Simulation summary

1. Fe<sub>2</sub>Pd<sub>8</sub>Co (space group C2/m, No. 12): MACE-MPA-0 (machine-learned potential) (remark: without LO-TO splitting) highest optical phonon frequency at Γ 208 cm^-1
2. Sr<sub>2</sub>Ca<sub>4</sub>SeTe<sub>5</sub> (space group C2/m, No. 12), uniaxially strained by -1% along [010]: HSE06 calculated smallest direct gap 3.070 eV, directional harmonic mean hole mass ⟨1/m<sub>h</sub>*⟩⁻¹ 0.353 mₑ, E(ε) − E(0) 0.615 meV atom⁻¹, uniaxial stress σ (positive in tension) -0.564 GPa